DFT results

Within DFT (PBEsol), RuIrCuAg (P4mm) is found to have a ρλ figure of merit for basal-plane transport of 8.205 10⁻¹⁶ Ω m² and a ρλ along the c-axis of 17.06 10⁻¹⁶ Ω m².
Ti2Ag (#139) was studied in DFT (PBEsol), where its ρλ figure of merit for basal-plane transport equals 14.64 10⁻¹⁶ Ω m² and its ρλ along the c-axis equals 10.10 10⁻¹⁶ Ω m².
Within DFT (PBEsol), Ti2MoNi (P4/mmm) is found to have a ρλ figure of merit for basal-plane transport of 7.759 10⁻¹⁶ Ω m² and a ρλ along the c-axis of 13.85 10⁻¹⁶ Ω m².
Ru2RhNi (#156) was studied in DFT (PBE), where its ρλ figure of merit for basal-plane transport equals 5.346 10⁻¹⁶ Ω m² and its ρλ along the c-axis equals 6.084 10⁻¹⁶ Ω m².
hcp Cd (P = 8 GPa) was studied in DFT (PBEsol), where its ρλ figure of merit for basal-plane transport equals 13.24 10⁻¹⁶ Ω m² and its ρλ along the c-axis equals 9.500 10⁻¹⁶ Ω m².
ZrTaC2 (#123) was studied in DFT (PBEsol), where its ρλ figure of merit for basal-plane transport equals 10.18 10⁻¹⁶ Ω m² and its ρλ along the c-axis equals 9.276 10⁻¹⁶ Ω m².
LaGe2 (#139) was studied in DFT (PBEsol), where its ρλ figure of merit for basal-plane transport equals 18.18 10⁻¹⁶ Ω m² and its ρλ along the c-axis equals 10.92 10⁻¹⁶ Ω m².
TiNbCN (#160) was studied in DFT (PBE), where its ρλ figure of merit for basal-plane transport equals 7.245 10⁻¹⁶ Ω m² and its ρλ along the c-axis equals 13.35 10⁻¹⁶ Ω m².